Simulation summary

1. perovskite BaTiO3, (110) film clamped to the lattice of SrRuO3, space group Amm2, pseudocubic axes a ≤ b: PBEsol on r2SCAN+rVV10 geometries (remark: this method missed its lab check) ε∞ along a 5.98, ε∞ (E ∥ b) 5.99, ε^∞_cc 6.41
2. perovskite-type LaGaO3, orthorhombic Pnma, fully relaxed, pseudocubic setting with a ≤ b ≤ c: r2SCAN+rVV10 (remark: not checked against measurements; from finite fields, so perhaps 2-3% low) ε∞ along a 4.56, ε∞ (E ∥ b) 4.64, ε^∞_cc 4.64
3. rutile TiO2 with 1 Hf for Ti in 8 formula units, stress-free, space group C2/m, the ideal rutile cell's axes a ≤ b: PBEsol on r2SCAN+rVV10 geometries (remark: this method missed its lab check) ε∞ along a 6.80, ε∞ (E ∥ b) 6.80, ε^∞_cc 8.11
4. rutile TiO2 with 4 Ga for Ti and 4 Ta for Ti in 8 formula units, lowest arrangement found, stress-free, space group P-421m, the ideal rutile cell's axes a ≤ b: LDA (remark: the same calculation in PBEsol on the r2SCAN+rVV10 structure missed its lab check) ε∞ along a 5.10, ε∞ (E ∥ b) 5.10, ε^∞_cc 5.44
5. rutile TiO2, (111) film strained 25% of the way to the lattice of MoO2, space group C2/c, the ideal rutile cell's axes a ≤ b: PBEsol (remark: the same calculation in PBEsol on the r2SCAN+rVV10 structure missed its lab check) ε∞ along a 7.05, ε∞ (E ∥ b) 7.05, ε^∞_cc 8.68
6. rutile polymorph of TiO2, (111)-oriented film under -1% epitaxial strain, C2/m symmetry, axes of the ideal rutile cell, a ≤ b: PBEsol (remark: the same calculation in PBEsol on the r2SCAN+rVV10 structure missed its lab check; its symmetry isn't settled) ε∞ along a 7.39, ε∞ (E ∥ b) 7.39, ε^∞_cc 8.77
7. (001)-oriented SrTiO3/CaZrO3 perovskite superlattice, 1 and 1 cation planes in turn, stress-free, space group Pc, pseudocubic axes a ≤ b: LDA (remark: the same calculation in PBEsol on the r2SCAN+rVV10 structure missed its lab check) ε∞ along a 5.21, ε∞ (E ∥ b) 5.21, ε^∞_cc 5.22
8. perovskite SrHfO3, (001) film at -2% biaxial strain, space group P21/m, pseudocubic axes a ≤ b: PBEsol on r2SCAN+rVV10 geometries (remark: this method missed its lab check) ε∞ along a 4.42, ε∞ (E ∥ b) 4.43, ε^∞_cc 4.49